DFT results

At the r²SCAN level, K₂TeBrCl₅ in I4mm (uniaxial [100] strain of +2.4%, laterally clamped) shows a theoretical direct band gap of 2.841 eV.